Calculated properties

hydroxylated monoclinic HfO2 (-111) facet with 2.3 terminal OH and 2.3 μ-OH groups per nm², Si atom (in CH3Cl2Si; bonded to C and 2 Cl, and to O of the surface) of reacted SiMeCl3 (split into CH3Cl2Si (on Hf and O) and Cl (on Hf)), areal coverage of 0.76 per square nanometer | PBEsol ΔSCF on r2SCAN+rVV10 geometries (remark: not checked against measurements; other products may be lower) | core-level Si 2p3/2 binding-energy shift (relative to Si bonded to C and 3 Cl in gaseous SiMeCl3) -1.64 eV
β-ZrF4(100) surface, ligand transfer F* + Al(CH3)3 → CH3* + AlF(CH3)2, which hands CH3 to a top Zr atom (originally bonded to 6 F; already with 1 CH3 in place of as many F), 1.54 nm² supercell | ωB97M-V//r2SCAN+rVV10 (remark: r2SCAN+rVV10 missed its lab check on barriers; a lower path may exist; a more strongly bound state lies off this path; the product has a lower form) | overall energy barrier, desorption included (largest energy rise from any state to any later state) 2.00 eV
amorphous SiO2 with 4.1 OH/nm², gain peak (mostly the O-H stretch of hydrogen-bonded OH bonded to Si; the higher in wavenumber of 2 such) in the infrared difference spectrum (after less before, reacting groups only, field normal to the surface, 20 cm-1 line width) of the step O-H* + SiMe3(NC4H8) → O-SiMe2(NC4H8)* + CH4, 1.5 nm² surface cell | r2SCAN+rVV10 (remark: not checked against measurements; one small patch, and a learned potential made the glass; the product may have lower forms) | gain in integrated IR intensity per cell, taken as that of one line of matching height 12 km/mol
otherwise H-terminated Si(001)-2×1, band of the antisymmetric Ge-H stretch of GeH3 bonded to Ge (2 modes per cell) at the reacting site after the step Ge2H6(g) → Ge2H5* + H* (at the two atoms of one dimer (bare Ge and bare Ge)), 2.4 nm² surface cell | rev-vdW-DF2 (remark: the product may have lower forms) | average length of the bonds undergoing the stretching vibration 1.540 Å
clean Rh(111) surface, band of the C-H stretch of CH3 bonded to two Rh (the higher in wavenumber of 2 such; one mode per cell) at the reacting site before the step Me* + H* → CH4 (earlier: CH4 dissociates at a bond to H), 1.0 nm² surface cell | r2SCAN+rVV10 | average length of the bonds undergoing the stretching vibration 1.095 Å | Cartesian IFC between the bonded atoms in the bond direction 29.8 eV/Å²
amorphous In-Ga-Zn-O (In:Ga:Zn = 4:1:1), In atom (neighbours O at 2.09, 2.13, 2.15, 2.20 and 2.26 Å; nearest metal Zn at 3.15 Å; 2.28 Å from the defect) at an O vacancy with one H 2.9 Å away (charge 0; as H on metal; the missing O was bonded to 3 In and 1 Zn; the metals nearest to the vacant site are In at 2.1 Å, In at 2.2 Å, Zn at 2.3 Å, In at 2.3 Å and In at 3.6 Å) | HSE06 on r2SCAN geometries (remark: a learned potential made the glass; it may ionize in a larger cell; this form is never the stable one in HSE06) | s-orbital spin population in the atom's PAW sphere 0.008 electrons | on-site p spin magnetisation within the PAW radius 0.002 electrons | nd↑ − nd↓ in the atom's PAW sphere 0.002 electrons
reactant complex of the gas-phase ligand exchange Ru(Me-amd)2(CO)2 + AlCl3 → Ru(Me-amd)Cl(CO)2 + Al(Me-amd)Cl2, singlet; Me-amd: N,N'-dimethylacetamidinate | ωB97X-D3(BJ) | scissile Ru–N bond distance 2.09 Å | Mayer bond order of the reaction's scissile Ru–N bond 0.79 | scissile Al–Cl bond distance 2.12 Å | Mayer bond order of the reaction's scissile Al–Cl bond 1.08 | r_Ru–Cl (bond formed during the reaction) 4.21 Å | MBO(Ru–Cl) for the bond formed during the reaction 0.00
zinc-blende GaAs in F-43m, #216, vacancy–boron defect pair (Vac_Ga–B_Ga), charge -1, spin 1, about Cs symmetry, nucleus: As with 1 B at 2.16 Å and 3 Ga at 2.49 Å, 3.56 Å from the atom with the most spin | PBEsol on HSE06 geometries (remark: the isotropic part lacks core polarization; in a test radical the isotropic part was over 25% off the all-electron value) | ⁷⁵As isotropic hyperfine coupling constant a_iso 17.1 MHz | axial component T of the As-75 hyperfine tensor (A∥ = a_iso + 2T) 4.90 MHz
polar Pca2₁ phase of ZrO2 with 3.12 cat.% Ge and 3.12 cat.% Ce, 0 GPa, Zr30GeCeO64 quasirandom supercell, single configuration | r2SCAN meta-GGA (remark: not checked against measurements) | direction-averaged optical permittivity 5.07
non-crystalline In-Zn oxide of metal composition In:Zn = 1:5, O atom (bonded to 2 In and 2 Zn; 3.26 Å from the defect) at an O vacancy holding one H (charge -1; as H on metal; the missing O was bonded to 1 In and 3 Zn; nearest metals Zn at 1.7 Å, Zn at 1.9 Å, In at 2.1 Å, Zn at 2.6 Å and Zn at 2.9 Å) | r2SCAN meta-GGA (remark: such values missed their lab check; a learned potential made the glass; it may ionize in a larger cell; metals trap two of the electrons, and in HSE06 such forms are almost never as stable as charge +1) | ¹⁷O quadrupole coupling constant (C_Q) 2.87 MHz | EFG tensor asymmetry 0.42
tetragonal rutile SnO2, substitutional cobalt impurity at the tin site, charge 0, spin 1/2, about D2h symmetry, nucleus: Sn with 6 O at 2.05 to 2.08 Å, 3.15 Å from the atom with the most spin, mean of 2 alike | HSE06 hybrid DFT (remark: the isotropic part lacks core polarization) | smallest-magnitude principal value of the ¹¹⁹Sn hyperfine tensor -19.3 MHz | intermediate-magnitude principal value of the ¹¹⁹Sn hyperfine tensor -20.8 MHz | principal ¹¹⁹Sn hyperfine coupling constant of largest magnitude -23.7 MHz
short-circuited metal-insulator-metal stack (metal: Pt(111), insulator: wurtzite Al0.67Sc0.33N(0001)), 8 cation planes thick, ordered alloy with zigzag chains of the rarer cation, fcc Pt strained to fit the film, abrupt single-domain model, with 1 N removed and 1 O added for each outermost cation at its top interface, polarized away from the top interface | r2SCAN+rVV10 (remark: not checked against measurements) | out-of-plane zero-field polarization of the structure at the film center, relative to the layered hexagonal phase 109.2 μC/cm2 | displacement field D in the middle of the film 110.4 μC/cm2 | perpendicular strain ε⊥ at the centre of the film, measured from bulk with the same in-plane lattice 0.2 % | mean out-of-plane polar cation–anion displacement δz in the bulk crystal 0.50 Å
amorphous In-Ga-Zn oxide (In:Ga:Zn = 3:2:1), Zn atom (bonded to 4 O at 1.92 to 2.07 Å), defect-free, quenched sample 5 | r2SCAN with semicore states (remark: such values missed their lab check; a learned potential made the glass) | ⁶⁷Zn NQCC (C_Q) 24.0 MHz
Mo1 N1 in Pnma, #62, Ge solute, chemical potentials bounded by the elemental phases or spontaneous vacancy formation, competing compounds not considered | r2SCAN meta-GGA (remark: not checked against measurements; the perfect host can distort, which makes this less sure; this route is in doubt) | Q_int (equilibrium, Mo-rich, from the most stable site) 6.65 eV | Q_int (equilibrium, N-rich, from the most stable site) 7.67 eV
amorphous InGaZnO4 with 6.9 OH per nm², surface O atom (bonded to Ga, and to W of the adsorbate; 0.5 Å below the adsorbate-free surface's top heavy atom) beside the adsorbed product of the step O-H* + O-W(NtBu)2(NMe2)* → (O)2W(NtBu)2* + HNMe2 (earlier: W(NtBu)2(NMe2)2 binds at O-H and loses NMe2 as HNMe2), coverage 0.86 per nm² | r2SCAN on r2SCAN+rVV10 geometries (remark: one small patch, and a learned potential made the glass; the surface is metastable, as it has a lower form; the product may have lower forms) | ground-state partial charge on O from Bader analysis -1.19 e | O Bader charge (core-hole state, incl. hole charge) -0.73 e
Si2 Ti1 in Fddd, #70, random substitution of silicon by antimony, c = 11.9/100 per lattice site, or 18% relative to Si sites only | DFT (PBEsol) | d_min(Sb–Sb) 2.75 Å | d_min(Sb–Ti) 2.58 Å | d_min(Sb–Si) 2.58 Å | d_min(Ti–Ti) 3.10 Å | d_min(Ti–Si) 2.49 Å | d_min(Si–Si) 2.39 Å
non-crystalline In-Ga oxide of metal composition In:Ga = 2:1, Ga atom (bonded to 4 O at 1.82 to 1.93 Å), defect-free, melt-quenched sample 4 | r2SCAN with semicore states (remark: such values missed their lab check; a learned potential made the glass) | ⁷¹Ga quadrupolar coupling constant C_Q -19.8 MHz
SrF2(111), reaction Sr(dmae)* + F* + Hdmae(g) → Sr(dmae)2* + HF(g) (dmae = 2-dimethylaminoethoxide) at a top Sr atom (originally bonded to 7 F), 1.29 nm² supercell | ωB97M-V//r2SCAN+rVV10 (remark: not checked against measurements; crowded by its periodic images) | ligand-uptake reaction energy 0.28 eV
amorphous In-Ga-Zn-O (In:Ga:Zn = 1:3:2), 12 O atoms (those within 4 Å of the defect) at an O vacancy (charge 0; the missing O was bonded to 1 In, 1 Ga and 2 Zn; nearest metals In at 1.5 Å, Zn at 1.8 Å, Ga at 2.0 Å, Zn at 2.5 Å and Ga at 3.6 Å) | r2SCAN meta-GGA (remark: not checked against measurements; a learned potential made the glass) | initial-state contribution to the mean oxygen 1s binding-energy shift from the same atoms in the absence of the defect 0.08 eV
transformation of SiF3(SiH(SiH3)2) into SiF4 and SiH2(SiH3)2 by reaction with HF under aqueous conditions, 1 M undissociated species in pure water, implicit solvent only | ωB97M-V/C-PCM//B3LYP-D4 (remark: checked against only a few measurements) | reaction Gibbs energy ΔrG at 25 °C -125.6 kJ/mol
gas-phase ion-pair formation e⁻ + LaCl2(NEt2) → LaCl2⁻ + NEt2⁺ (rearranged) + e⁻ | B2GP-PLYP-D3(BJ)//ωB97X-D3(BJ) (remark: not checked against measurements) | thermochemical reaction threshold ΔE(0 K) 7.57 eV
hydroxylated wurtzite ZnO(0001) (5.6 bridging OH/nm²), O atom (in CHO; bonded to C, and to Zn of the surface) of reacted HCOOH (split into OH (on Zn) and CHO (on O and Zn)), areal coverage of 0.92 per square nanometer | r2SCAN on r2SCAN+rVV10 geometries (remark: the slab has an unscreened polarization field; other products may be lower) | ground-state partial charge on O from Bader analysis -1.25 e | O Bader charge (core-hole state, incl. hole charge) -0.72 e | screening electrons gained by the adsorbate with the core hole (Bader count, which overstates charge transfer) 0.34
aqueous hydrolysis of the Si-O bond joining SiF3 and OSi(CH3)3 in a silylated-oxide or low-k-film cluster model, with water as the only reagent, extra explicit H2O: 3, medium: pure water, mechanism: associative | ωB97M-V/SMD//B3LYP-D4 (remark: this method missed its lab check; no saddle was found, so a constrained structure stands in for it) | free energy of the Si–O bond-forming transition state TS1 relative to the isolated reactants at 25 °C 30.6 kJ/mol
amorphous In-Ga oxide (In:Ga = 1:5), O atom (bonded to 2 In and 1 Ga; 2.51 Å from the defect) at interstitial H (charge +1; as a hydroxyl; nearest metals Ga at 2.3 Å, Ga at 2.5 Å, Ga at 2.6 Å, Ga at 2.7 Å and Ga at 2.9 Å) | r2SCAN meta-GGA (remark: such values missed their lab check; a learned potential made the glass) | ¹⁷O quadrupole coupling constant (C_Q) 5.09 MHz | EFG tensor asymmetry 0.57
bare Ga2O3(010) in its β phase, ordered monolayer of the sulfonic acid C6H6O3S (R-SO3H → RSO3* + H*, R = phenyl, H* on a surface anion), 2.91 × 10¹⁴ molecules/cm², 2 per cell | BEEF-vdW on rev-vdW-DF2 geometries (remark: not checked against measurements; the uncoated surface has a lower, rebuilt form) | reaction energy per molecule relative to the uncoated surface and gas-phase molecules (negative = favorable) -2.68 eV
oxygen segregated at the Cu(111)∥W(110) coincidence interface, areal solute density 1/1.11 nm⁻², commensurate 10:8 surface cells, θ = 5.3°, ε(W) = -0.3%, -2.3% | DFT (PBEsol) (remark: the same calculation in r2SCAN missed its lab check; an idealized interface, with no sites tried inside the W; the conductor would break within itself first) | Rice-Wang embrittlement energy per solute atom, signed negative for embrittlers and positive for cohesion enhancers, solute ending up on the W fracture surface -2.91 eV
Si36O75H6 model of amorphous SiO2 with a 1:6 OH-to-Si ratio, reaction Si-O + HBr → Si-Br + H-O of one molecule with one Si-O bond, a single 1.61 Å bond, picked for its low product energy, between the attacked Si (bound to 4 O) and the leaving O (bound to 2 Si, bond angle 141°) | transition-state theory on r2SCAN+rVV10 (remark: not checked against measurements; the glass is a bond-switching model; may be several orders of magnitude too high; rough, as the saddle's unstable mode wasn't resolved; no tunnelling or back reaction) | log₁₀ of the elementary-step rate constant in s⁻¹ once the molecule has reached the bond, at 25 °C -8.5 | decadic logarithm of the rate in s⁻¹, normalised per bond, with the dissolved molecules in equilibrium with 1 bar of gas at 25 °C -13.6
Al7 B1 N8 in Cm, #8, substitutional scandium impurity at the aluminum site, ordered-alloy cell, site 4b, N coordination number 4, mean interatomic distance to these N atoms 1.90 Å | r2SCAN meta-GGA | nearest-neighbour distance dNN of Sc (neighbour: N), charge -2 2.09 Å | off-center displacement of Sc (charge state -2) 0.19 Å
Ge(100)-(2×1) slab, one SH plus one H per dimer, every SH on the same row side, etch step (*Ge)2(*GeH)Ge(SH) + HF(g) + H2O(g) → (*Ge)2(*GeH)GeF + H2O(g) + H2S(g) (HF replacing SH, with H2O as the proton's relay), site Ge, bonds at the start: S 2.26 Å, Ge 2.45 Å, Ge 2.46 Å, Ge 2.50 Å, 1.28 nm² cell | r2SCAN+rVV10 (remark: not checked against measurements) | total co-adsorption energy of the two molecules in the initial state, negative for binding -1.16 eV | reaction energy ΔE = E(separated products) − E(separated reactants) 0.19 eV | minimum ΔE_rxn over the sites sampled (separated reactants → separated products) 0.12 eV | reaction energy before product desorption, relative to the separated reactants -0.15 eV | energy change on desorption of both gaseous products 0.35 eV
w-ZnS:Cd with Cd at 8.33% of cation sites, 0 GPa, Zn44Cd4S48 quasirandom supercell, single configuration | DFT-LDA (remark: not checked against measurements) | a 3.766 Å | unit-cell parameter c 6.184 Å
SiCH3* dissociation to CH3* + Si* at the Si-terminated Mo5Si3(110) surface | rev-vdW-DF2 (remark: a much lower path may exist) | d(C–Si) at the transition state for the bond being cleaved 2.22 Å | magnitude of the imaginary frequency at the transition state in the rigid-slab approximation 205 cm⁻¹ | transition-state net Bader charge of the adsorbate -0.11 e | ZPE correction to the forward barrier -0.05 eV
transition state of the gas-phase protolysis Ti(CH3)2Cp2 + HCOOH → Ti(HCOO)(CH3)2Cp + CpH, along the singlet reaction coordinate | ωB97X-D3(BJ) | abs(ν_imag) 1406 cm⁻¹ | net charge of the first reactant fragment from Hirshfeld population analysis 0.00 e